Calculated properties

1. orthorhombic TiVSi4(110) surface (F222, no. 22), 6.1 Å film: PBE mean nearest-neighbour distance 2.443 angstrom, extent of the slab's atomic coordinates along the surface normal 5.379 angstrom, minimum interatomic distance 2.381 angstrom
2. tetragonal In2BP2As(100) surface (I-4m2, no. 119), 3.8 Å film: PBEsol mean nearest-neighbour distance 2.217 angstrom, extent of the slab's atomic coordinates along the surface normal 4.763 angstrom, minimum interatomic distance 1.884 angstrom
3. hcp iridium(10-10) surface (P63/mmc, no. 194), 14.3 Å film: PBE mean nearest-neighbour distance 2.692 angstrom, extent of the slab's atomic coordinates along the surface normal 12.40 angstrom, minimum interatomic distance 2.649 angstrom
4. monoclinic BiPTa2O4S4 (Cm, no. 8), sheet, 1 layer: PBE+D3(BJ) mean nearest-neighbour distance 2.068 angstrom, thickness between the outermost atoms 2.769 angstrom, cell parameter a 6.666 angstrom, unit cell dimension b 12.93 angstrom
5. rock-salt strontium telluride(110) surface, 7.1 Å film: PBE mean nearest-neighbour distance 3.304 angstrom, extent of the slab's atomic coordinates along the surface normal 4.816 angstrom, minimum interatomic distance 3.246 angstrom
6. AgPb, (110) film, about 13 Å thick, with Au for the outermost Ag: PBE mean nearest-neighbour distance 3.104 angstrom, thickness between the outermost atoms 10.62 angstrom, nearest-neighbor distance between a substituted site and the rest of the film 3.033 angstrom
7. NiAs-type MnSb (P63/mmc), (11-20) surface, 6.1 Å film: PBE mean nearest-neighbour distance 2.710 angstrom, extent of the slab's atomic coordinates along the surface normal 4.157 angstrom, minimum interatomic distance 2.682 angstrom
8. cubic cesium hexabromostannate(111) surface, 12.5 Å film: PBEsol mean nearest-neighbour distance 2.871 angstrom, extent of the slab's atomic coordinates along the surface normal 9.273 angstrom, minimum interatomic distance 2.614 angstrom
9. orthorhombic ordered W0.5Mo0.5O3 (Pmn21, no. 31), sheet, 1 layer: rev-vdW-DF2 mean nearest-neighbour distance 1.787 angstrom, thickness between the outermost atoms 6.371 angstrom, cell parameter a 3.724 angstrom, unit cell dimension b 3.824 angstrom
10. hexagonal ordered Ta0.5Nb0.5C(11-20) surface (P-6m2, no. 187), 5.6 Å film: PBE mean nearest-neighbour distance 2.086 angstrom, extent of the slab's atomic coordinates along the surface normal 4.136 angstrom, minimum interatomic distance 2.039 angstrom
11. monoclinic SnGeS2Se2 (P2/m, no. 10), sheet, 3 layers: PBE+D3(BJ) mean nearest-neighbour distance 2.524 angstrom, thickness between the outermost atoms 14.88 angstrom, average interlayer spacing 5.837 angstrom
12. L11 PtPd(11-20) surface (R-3m, no. 166), 8.4 Å film: PBE mean nearest-neighbour distance 2.701 angstrom, extent of the slab's atomic coordinates along the surface normal 6.959 angstrom, minimum interatomic distance 2.658 angstrom
13. InGaS2 (R3m), sheet, 1 layer: PBE+D3(BJ) mean nearest-neighbour distance 2.443 angstrom, thickness between the outermost atoms 4.948 angstrom, cell parameter a 3.720 angstrom
14. ZrTiN2 (R-3m), (11-20) surface, 9.3 Å film: r²SCAN mean nearest-neighbour distance 2.096 angstrom, extent of the slab's atomic coordinates along the surface normal 7.699 angstrom, minimum interatomic distance 1.986 angstrom
15. monoclinic cobalt diantimonide(001) surface (P21/c, no. 14), 8.8 Å film: PBE mean nearest-neighbour distance 2.473 angstrom, extent of the slab's atomic coordinates along the surface normal 6.723 angstrom, minimum interatomic distance 2.440 angstrom
16. orthorhombic PtPdGe2(010) surface (Pmc21, no. 26), 6.3 Å film: PBE mean nearest-neighbour distance 2.477 angstrom, extent of the slab's atomic coordinates along the surface normal 4.832 angstrom, minimum interatomic distance 2.437 angstrom